{"compound": "In3NP2", "space_group": "P3m1, #156", "system": "(11-20) surface, 3.9 Å slab", "method": "HSE06", "computed band gap [eV]": 2.55}